First-principles data

We ran DD-r²SCAN + one-dimensional multiphonon theory with HSE06 coupling on interstitial H next to interstitial N in monoclinic HfO2 (P21/c) (net spin 1 μB at charge +3 and 0 μB at charge +2, in a metastable form at charge +2) (remark: the pair isn't bound at some charges; the host also self-traps holes; the repulsion is overstated; such values missed their lab check badly, and real capture can be far faster) and found that its direct multiphonon capture cross-section at 300 K (hole capture at charge +2) is 9.2e-21 cm².
We ran DD-r²SCAN + one-dimensional multiphonon theory with HSE06 coupling on Ge at the N position (Ge_N) in GaN (net spin moment: 2 μB for charge +3, 3 μB for charge +2) (remark: one charge is never the lowest (negative U); the same atoms are lower as another defect; the spin is unsure; the carrier changes its orbital on the way; one vibration describes it poorly; from an extrapolated curve; the repulsion is overstated; such values missed their lab check badly, and real capture can be far faster) and found that its direct multiphonon capture cross-section at 300 K (hole capture at charge +2) is 6.2e-22 cm².
When As on O's site in α-quartz SiO2 (P3221) (net spin 0 μB at charge +1 and 1 μB at charge 0) is calculated with r²SCAN + one-dimensional multiphonon theory with HSE06 coupling (remark: the spin is unsure; a lower state was found; such values missed their lab check badly, and real capture can be far faster), the direct multiphonon capture cross-section at 300 K (hole capture at charge 0) is 3.7e-18 cm².
When Ta at the Si position (Ta_Si) in β-Si3N4 (net spin moment: 1 μB for charge -2, 0 μB for charge -3) is calculated with DD-r²SCAN + one-dimensional multiphonon theory with HSE06 coupling (remark: one vibration describes it poorly; the repulsion is overstated; such values missed their lab check badly, and real capture can be far faster), the direct multiphonon capture cross-section at 300 K (electron capture at charge -2) is 1.5e-24 cm².
When an interstitial Sc atom (Sc_i) in Si (net spin moment: 0 μB for charge +3, 1 μB for charge +2) is calculated with DD-r²SCAN + one-dimensional multiphonon theory with HSE06 coupling (remark: other routes probably dominate; such values missed their lab check badly, and real capture can be far faster), the direct multiphonon capture cross-section at 300 K (hole capture at charge +2) is 3.8e-20 cm².
We ran DD-r²SCAN + one-dimensional multiphonon theory with HSE06 coupling on a Zn-site vacancy (V_Zn) in monoclinic InGaZnO4 (No. 10) (no cation disorder, net spin moment 0 μB in charge state 0 and 1 μB in charge state -1, charge state 0 being a metastable configuration) (remark: one charge is never the lowest (negative U); may be a broken-symmetry spin state; the carrier changes its orbital on the way; from an extrapolated curve; near or past the s-wave limit, so it only shows fast capture; such values missed their lab check badly, and real capture can be far faster) and found that its direct multiphonon capture cross-section at 300 K (hole capture at charge -1) is 6.1e-13 cm².
When Sc at the Si position (Sc_Si) in 4H-SiC (Si_k site, net magnetic moment 1 μB when the charge is 0 and 0 μB when it is -1) is calculated with r²SCAN + one-dimensional multiphonon theory with HSE06 coupling (remark: from an extrapolated curve; near or past the s-wave limit, so it only shows fast capture; such values missed their lab check badly, and real capture can be far faster), the direct multiphonon capture cross-section at 300 K (hole capture at charge -1) is 1.6e-13 cm².
We ran HISS + one-dimensional multiphonon theory with HSE06 coupling on Ru at the Zr position (Ru_Zr) in baddeleyite (ZrO2) (net spin moment: 2 μB for charge 0, 1 μB for charge -1) (remark: such values missed their lab check badly, and real capture can be far faster) and found that its direct multiphonon capture cross-section at 300 K (electron capture at charge 0) is 4.5e-23 cm².
When a vacancy of O next to a vacancy of O in wurtzite ZnO (P63mc) (net spin 1 μB at charge +1 and 0 μB at charge 0) is calculated with HISS + one-dimensional multiphonon theory with HSE06 coupling (remark: one charge is never the lowest (negative U); the pair isn't bound at some charges; from an extrapolated curve; near or past the s-wave limit, so it only shows fast capture; such values missed their lab check badly, and real capture can be far faster), the direct multiphonon capture cross-section at 300 K (electron capture at charge +1) is 6.4e-13 cm².
We ran r²SCAN + one-dimensional multiphonon theory with HSE06 coupling on Pt on a lattice site (Pt_Ge) in Ge (net spin moment: 1 μB for charge -1, 0 μB for charge -2) (remark: the spin is unsure; one charge would lose its carrier to a band; such values missed their lab check badly, and real capture can be far faster) and found that its direct multiphonon capture cross-section at 300 K (electron capture at charge -1) is 8.7e-20 cm².
We ran HSE06 + one-dimensional multiphonon theory on Co at the Al position (Co_Al) in AlAs (net spin moment: 2 μB for charge 0, 3 μB for charge -1) (remark: from an extrapolated curve; near or past the s-wave limit, so it only shows fast capture; such values missed their lab check badly, and real capture can be far faster) and found that its direct multiphonon capture cross-section at 300 K (hole capture at charge -1) is 9.9e-14 cm², its direct multiphonon capture cross-section at 150 K (hole capture at charge -1) is 9.5e-14 cm², its direct multiphonon capture cross-section at 450 K (hole capture at charge -1) is 1.1e-13 cm², its direct multiphonon capture coefficient at 300 K (hole capture at charge -1) is 1.2e-06 cm³/s and its activation energy of the capture cross-section near 300 K (hole capture at charge -1) is 0.01 eV.
When Sb on a lattice site (Sb_C) in cubic diamond (C) (net spin moment: 0 μB for charge +1, 1 μB for charge 0) is calculated with HISS + one-dimensional multiphonon theory with HSE06 coupling (remark: from an extrapolated curve; near or past the s-wave limit, so it only shows fast capture; such values missed their lab check badly, and real capture can be far faster), the direct multiphonon capture cross-section at 300 K (electron capture at charge +1) is 7.9e-13 cm².
We ran HISS + one-dimensional multiphonon theory with HSE06 coupling on Bi at the In position (Bi_In) in bixbyite In2O3 (6-fold O-coordinated In site, mean distance 2.19 Å, total magnetic moment 1 μB for q = +1 and 0 μB for q = 0) (remark: the host also self-traps holes; such values missed their lab check badly, and real capture can be far faster) and found that its direct multiphonon capture cross-section at 300 K (hole capture at charge 0) is 2.3e-21 cm².
We ran HSE06 + one-dimensional multiphonon theory on an oxygen divacancy (V_O–V_O) in monoclinic Ga2O3 (3-fold Ga-coordinated O site (mean distance 1.87 Å) and 3-fold Ga-coordinated O site (mean distance 1.87 Å), total magnetic moment 1 μB for q = +1 and 0 μB for q = 0, metastable configuration for q = +1) (remark: one charge is never the lowest (negative U); the carrier changes its orbital on the way; the host also self-traps holes; from an extrapolated curve; depends on where the coupling is taken; such values missed their lab check badly, and real capture can be far faster) and found that its direct multiphonon capture cross-section at 300 K (hole capture at charge 0) is 1.2e-16 cm², its direct multiphonon capture cross-section at 150 K (hole capture at charge 0) is 8.5e-17 cm², its direct multiphonon capture cross-section at 450 K (hole capture at charge 0) is 1.7e-16 cm², its direct multiphonon capture coefficient at 300 K (hole capture at charge 0) is 7.2e-10 cm³/s and its activation energy of the capture cross-section near 300 K (hole capture at charge 0) is 0.02 eV.
When W on Si's site in zinc-blende SiGe (F-43m) (an ordered alloy, net spin 2 μB at charge 0 and 1 μB at charge -1) is calculated with HISS + one-dimensional multiphonon theory with HSE06 coupling (remark: the same atoms are lower as another defect; the spin is unsure; such values missed their lab check badly, and real capture can be far faster), the direct multiphonon capture cross-section at 300 K (electron capture at charge 0) is 4.7e-16 cm².